W at the Σ11 (332)[1-10] symmetric tilt grain boundary in fcc Cu, 0.83 solute atoms per nm²; RPBE (remark: the same calculation in r2SCAN missed its lab check); segregation energy from its most stable site in bulk Cu (negative if bound) (most stable site): -0.09 eV
Sn diffusion along the coincident-site Cu(111)/Si3N4(0001) heterointerface (β-Si3N4), 9:1 lattice match, 0° rotation, strains of -0.3% and -0.3% in Si3N4; RPBE (remark: the same calculation in r2SCAN missed its lab check; an idealized interface); segregation energy from its most stable site in bulk Cu (negative if bound): -0.43 eV
Zn diffusion along the coincidence interface of Cu(111) with Ta-terminated WC-type TaN(0001), 4:3 lattice match, 30° rotation, strains of -0.6% and -0.6% in TaN; DFT-PBEsol (remark: the same calculation in r2SCAN missed its lab check; an idealized interface); segregation energy from its most stable site in bulk Cu (negative if bound): -0.03 eV